Simulation summary

HSE06 run on H_i near the a-SiO2/a-InGaZnO4 interface, host a-SiO2, depth from interface 1: 5.7 Å, bonded neighbors: 1 O at q = +1, 1 Si at q = -1 (remark: one site in one model; a metastable level; includes a wider rearrangement of the stack; its depth differs with its charge; this method missed its lab check) finished: (0/-1) charge transition level above the VBM of amorphous InGaZnO4 = 2.26 eV, CTL (0/-1) depth below the a-InGaZnO4 CBM = 0.36 eV, (0/-1) charge transition level above the VBM of amorphous SiO2 = 3.02 eV, CTL (0/-1) depth below the a-SiO2 CBM = 4.45 eV
HSE06 run on O vacancy with 2 of its neighboring O swapped for 2 N, near the a-Al2O3/a-InGaZnO4 interface, 0.2 Å into the a-InGaZnO4 from interface 1 (remark: one site in one model; one charge is only metastable; the defect moves or rebonds away from this site; includes a wider rearrangement of the stack; this method missed its lab check) finished: (+2/+1) charge transition level above the VBM of amorphous InGaZnO4 = 2.78 eV